Simulation summary

According to DFT-r2SCAN, RuCoBaAs2 (I-4m2) has an electrons per atom (filled shells, Ba 5p) of 6.0, a band centre from the Fermi level (filled shells, Ba 5p) of -14.34 eV, an electrons per atom (filled shells, Co 3d) of 8.0, a band centre from the Fermi level (filled shells, Co 3d) of -1.76 eV, an electrons per atom (filled shells, Ru 4d) of 7.5 and a band centre from the Fermi level (filled shells, Ru 4d) of -2.97 eV.
According to DFT-r2SCAN, Ga2InAg6 (P-1) has a mean Bader charge (Ag) of -0.12 e, a mean Bader charge (In) of 0.36 e and a mean Bader charge (Ga) of 0.20 e.
At the DFT-HSE06 level, GaHTe (Cm) shows a calculated band gap of 2.00 eV.
According to DFT-HSE06, URb2O2I4 (C2/m) has a calculated band gap of 2.47 eV.